DFT results

PBEsol+DMFT predicts that CoIn$_2$Sc$_3$ [P4/mmm] (+2.4% biaxial strain in the (110) plane) has a largest long-lived d-shell local moment in the paramagnetic state of 0.512 μ_B, a max. instantaneous d moment of 1.499 μ_B and a quasiparticle mass renormalisation of 1.336.